formula  symmetry  case  functional  remark  surface energy per unit area [J/m²]
K2 O8 Rb1 Tb1 V2  No. 164  (01-12) slab  r²SCAN  -  0.5
Au4 Mg1 Sc3  No. 166  (10-10) slab  r²SCAN  -  1.3
melilite-type Y2Be2GeO7  -  (211) slab  r²SCAN  may be polar  1.5
Sc5O  C2/c  (010) surface  r²SCAN  perhaps lowered by a distortion  1.2